We ran DFT-LDA on Mo4S5TeSe2 (space group Pm) and found that its hole eff. mass (directional harmonic avg.) is 0.836 m_0 and its formation energy referenced to the Pm phases of Mo4S5Se3 and Mo4S5Te3 is -0.094 meV/atom.

When a sheet of SnPS3 (space group R-3) (2 layers) is calculated with r²SCAN+rVV10, the hole eff. mass (directional harmonic avg.) is 0.518 m_0.

We ran DFT (PBE) on KNaTaNbO6 (space group F-43m) (remark: doubtful) and found that its hole eff. mass (directional harmonic avg.) is 1.587 m_0.

When Ga3Al5Sb3As5 (space group Cm) is calculated with PBE+D3, the hole eff. mass (directional harmonic avg.) is 0.125 m_0.

We ran DFT (PBE) on Ba2SrCaZr4O12 (space group I4/mmm) (remark: doubtful) and found that its hole eff. mass (directional harmonic avg.) is 1.261 m_0.

We ran DFT (PBE) on NaLi3C2O6 (space group C2/m) (remark: doubtful) and found that its hole eff. mass (directional harmonic avg.) is 2.719 m_0.

We ran optB86b-vdW on an ultrathin sheet of brucite MgH2O2 (5L) and found that its hole eff. mass (directional harmonic avg.) is 1.040 m_0.

We ran AM05 on Na6AuCuO4 (space group Cmmm) (remark: doubtful) and found that its hole eff. mass (directional harmonic avg.) is 6.830 m_0.

We ran DFT (PBE) on Al2In2P2AsSb (space group Pmm2) and found that its hole eff. mass (directional harmonic avg.) is 0.133 m_0, its G_VRH is 31.84 GPa, its Young's modulus (Voigt–Reuss–Hill average) is 80.87 GPa, its maximum zone-centre phonon frequency ω_max of the modelled cell is 365.2 cm-1, its formation energy referenced to the Pmm2 phases of In4P2AsSb and Al4P2AsSb is 15.86 meV/atom and its Voigt-Reuss-Hill Poisson ratio ν_VRH is 0.270.

We ran r²SCAN+rVV10 on Sb2STe2 (space group R3m) and found that its hole eff. mass (directional harmonic avg.) is 0.121 m_0.

We ran r2SCAN meta-GGA on an ultrathin sheet of InGaSeTe (space group R3m) (3L) and found that its hole eff. mass (directional harmonic avg.) is 2.009 m_0.

When Na3I2Br (space group P-6m2) is calculated with DFT (PBEsol), the hole eff. mass (directional harmonic avg.) is 0.846 m_0.

When YLu3Ni4Sb4 (space group P-43m) is calculated with DFT (PBEsol) (remark: doubtful: the gap is so narrow that the bands may be inverted), the hole eff. mass (directional harmonic avg.) is 0.243 m_0.

When an ultrathin sheet of α-SnSe (2L) is calculated with optB88-vdW (remark: doubtful), the hole eff. mass (directional harmonic avg.) is 0.310 m_0.

We ran DFT (PBE) on ordered AlSb0.8As0.2 (space group I-4) and found that its hole eff. mass (directional harmonic avg.) is 0.175 m_0.

We ran SCAN on HgInGaTe4 (space group I-4) and found that its hole eff. mass (directional harmonic avg.) is 0.173 m_0.

We ran optB88-vdW on Hf3SSe5 (space group R3) and found that its hole eff. mass (directional harmonic avg.) is 0.338 m_0.

We ran GLLB-SC on As4P3Br3 (space group Cm) and found that its hole eff. mass (directional harmonic avg.) is 0.787 m_0.

When GeSn2N4 (space group Pm) is calculated with DFT (PBE) (remark: doubtful), the hole eff. mass (directional harmonic avg.) is 2.261 m_0.

We ran DFT (PBEsol) on In3AlGa2N6 (space group P31m) and found that its hole eff. mass (directional harmonic avg.) is 0.251 m_0, its G_VRH is 72.52 GPa, its Young's modulus (Voigt–Reuss–Hill average) is 188.5 GPa, its maximum zone-centre phonon frequency ω_max of the modelled cell is 691.6 cm-1, its formation energy referenced to the P3m1 phases of InGaN2 and InAlN2 is -0.703 meV/atom and its Voigt-Reuss-Hill Poisson ratio ν_VRH is 0.300.

When BiSc2SbSe2Te4 (space group Pm) is calculated with TASK, the hole eff. mass (directional harmonic avg.) is 0.393 m_0.

We ran PBE+D3 on an ultrathin sheet of ordered In0.5Ga0.5S (space group P-3m1) (3L) and found that its hole eff. mass (directional harmonic avg.) is 4.623 m_0.

We ran r²SCAN+D3(BJ) on WMoS2Se2 (space group Pm) and found that its hole eff. mass (directional harmonic avg.) is 0.777 m_0.

We ran DFT (PBEsol) on YLaSiGeO7 (space group P1) (remark: doubtful) and found that its hole eff. mass (directional harmonic avg.) is 2.225 m_0.

We ran DFT (PBEsol) on Zn2SnSiO6 (space group R-3) and found that its hole eff. mass (directional harmonic avg.) is 2.772 m_0.

We ran DFT (PBEsol) on a sheet of Hf2Zr2S5Se3 and found that its hole eff. mass (directional harmonic avg.) is 0.187 m_0.

When an ultrathin sheet of Ga4TeSeS2 is calculated with GLLB-SC, the hole eff. mass (directional harmonic avg.) is 0.218 m_0.

We ran r2SCAN meta-GGA on BaAg2TiS4 (space group I222) and found that its hole eff. mass (directional harmonic avg.) is 0.350 m_0.

We ran DFT-LDA on GdGa3O6 (space group R3) (remark: doubtful) and found that its hole eff. mass (directional harmonic avg.) is 3.040 m_0.

When Ga2AlPAs2 (space group P3m1) is calculated with PBE+D3(BJ), the hole eff. mass (directional harmonic avg.) is 0.155 m_0.

We ran PBEsol+D3 on Al2In4As5P (space group P1) and found that its hole eff. mass (directional harmonic avg.) is 0.082 m_0.

We ran DFT-LDA on Ga3AlN2P2 (space group Cm) (remark: doubtful: the gap is so narrow that the bands may be inverted) and found that its hole eff. mass (directional harmonic avg.) is 0.451 m_0.